{"compound": "cubic perovskite PbKCl3", "method": "WC", "calculated bandgap energy [eV]": 2.05}
{"compound": "NbSn2VTe8", "space_group": "P2/m", "method": "PBE+D3(BJ)", "magnetization M [μ_B/atom]": 0.15}
{"compound": "GeSi2C3", "space_group": "P63mc", "method": "HSE03", "calculated lowest direct bandgap [eV]": 4.017}
{"compound": "Pb3Si3C2", "space_group": "P3m1", "method": "GGA-PBEsol", "volume per atom [Å3/atom]": 18.8}
{"compound": "GaIn4As2Sb3", "space_group": "R3m", "method": "PET-OMAD-S (machine-learned potential)", "remark": "without LO-TO splitting", "top zone-centre optical mode [1/cm]": 210}
{"compound": "TaWCo3Cu", "space_group": "R3m", "system": "+1% biaxial strain in the (0001) plane, other dimensions held", "method": "GGA-PBE", "density of states N(E) averaged over approximately EF ± 0.2 eV [states/eV per atom]": 1.298, "strain-induced change in total energy [meV per atom]": 4.675, "⟨σ∥⟩ (tension positive) [GPa]": 5.807}
{"compound": "VTi3O8", "space_group": "C222", "method": "GGA-PBE", "remark": "doubtful", "density of states N(E) averaged over approximately EF ± 0.4 eV [states/eV per atom]": 0.276, "spin polarization near EF [%]": 91.45}
{"compound": "Mg6S5Se", "space_group": "P3m1", "method": "rSCAN", "calculated lowest direct bandgap [eV]": 3.405}